Calculated properties

LaPdBi2 (P4/nmm) | HSE (remark: without LO-TO splitting) | highest Γ-point phonon frequency 138 cm^-1
CrMnB$_2$ (Amm2, orthorhombic), lattice parameters set to WCrB$_2$ values | HSE | calculated band-gap energy 0.00 eV